Computed values

We ran r2SCAN meta-GGA on a Ga atom (bonded to 4 O; 3.96 Å from the defect) at an O vacancy (charge 0; the missing O was bonded to 1 In, 2 Ga and 1 Zn; nearest metals In at 1.2 Å, Ga at 1.7 Å, Ga at 2.3 Å, Zn at 2.6 Å and In at 3.6 Å) in non-crystalline InGaZnO₄ formed by cooling at 270 kelvin per picosecond (remark: not checked against measurements; a learned potential made the glass; with the core hole its sign may differ) and found that its Ga 1s XPS binding energy shift (initial-state approximation) referenced to the mean of all Ga sites in the defect-free film is 0.26 eV and its Ga 1s binding energy shift in the initial-state approximation, relative to the same atom without the defect is -0.09 eV.